Computed values

Task: estimate the HSE06 on r2SCAN geometries result for an O atom (bonded to 1 In and 2 Ga; 3.30 Å from the defect) at interstitial H (charge -1; as H on metal; nearest metals In at 1.7 Å, Ga at 2.3 Å, Ga at 2.7 Å, Ga at 2.9 Å and Ga at 3.0 Å) in In-Ga-O in the amorphous phase (In:Ga at. ratio 1:5) (remark: such values missed their lab check; a learned potential made the glass; usually not the lowest form at this charge; includes a lasting rearrangement of the glass).
Answer: ¹⁷O C_Q 5.93 MHz